DFT results

Calculations on Al1 Co1 Ta1 (space group Cmmm, #65) with MACE-MPA-0 (machine-learned potential) yield a shear modulus (Hill average) of 50.42 GPa, a Young's modulus (Hill average) of 137.9 GPa, a Poisson's ratio (Hill average) of 0.368, a longitudinal speed of sound in a polycrystal of 4.825 km/s, a transverse speed of sound in a polycrystal of 2.207 km/s and an elastic Debye temperature of 305.3 K.
With PET-OMAD-S+D3(BJ) (machine-learned potential), we obtain for Ga1 In3 S1 Se3 (space group P3m1, #156) a shear modulus (Hill average) of 17.40 GPa, a Young's modulus (Hill average) of 44.94 GPa, an elastic constant C11 of 74.93 GPa, an elastic constant C12 of 27.38 GPa, an elastic constant C13 of 17.55 GPa and an elastic constant C33 of 54.40 GPa.
With MACE-MPA-0 (machine-learned potential), we obtain for Co1 Fe7 Ni5 Pd1 (space group P4mm, #99) a shear modulus (Hill average) of 72.27 GPa, a Young's modulus (Hill average) of 189.2 GPa, an elastic constant C11 of 282.1 GPa, an elastic constant C12 of 68.07 GPa, an elastic constant C13 of 135.4 GPa and an elastic constant C33 of 245.4 GPa.
Calculations on Cd2 Se1 Te1 (space group P3m1, #156) with PET-OMat-S (machine-learned potential) yield a shear modulus (Hill average) of 13.72 GPa, a Young's modulus (Hill average) of 36.80 GPa, an elastic constant C11 of 58.18 GPa, an elastic constant C12 of 31.64 GPa, an elastic constant C13 of 25.69 GPa and an elastic constant C33 of 65.40 GPa.
Calculations on Fe6 Ru1 (space group C2/m, #12) with PET-OMat-S (machine-learned potential) yield a shear modulus (Hill average) of 80.64 GPa and a Young's modulus (Hill average) of 203.3 GPa.
With PET-OMat-S (machine-learned potential), we obtain for Cs2Pb2Cl5Br (space group Cmmm) a shear modulus (Hill average) of 7.53 GPa, a Young's modulus (Hill average) of 20.13 GPa, a Poisson's ratio (Hill average) of 0.337, a longitudinal speed of sound in a polycrystal of 2.761 km/s, a transverse speed of sound in a polycrystal of 1.368 km/s and an elastic Debye temperature of 135.2 K.
With PET-MAD-S 1.6 (machine-learned potential), we obtain for Pb3Si5 (space group Cm) a shear modulus (Hill average) of 15.72 GPa, a Young's modulus (Hill average) of 42.63 GPa, a Poisson's ratio (Hill average) of 0.356, a longitudinal speed of sound in a polycrystal of 3.392 km/s, a transverse speed of sound in a polycrystal of 1.603 km/s and an elastic Debye temperature of 181.6 K.
With PET-OMAD-S (machine-learned potential), we obtain for As3 B5 Ga1 N3 (space group Cm, #8) a shear modulus (Hill average) of 103.8 GPa and a Young's modulus (Hill average) of 256.8 GPa.